r²SCAN+rVV10 run on beta-W-type Nb3In, substitutional Pd on the In site, 1/8 substitution finished: density of states N(E) averaged over approximately EF ± 0.4 eV = 1.167 states/eV per atom
r²SCAN run on LaGa2Al4(100) slab [Cmmm, no. 65], 8.5 Å thin film finished: calculated band gap = 0.00 eV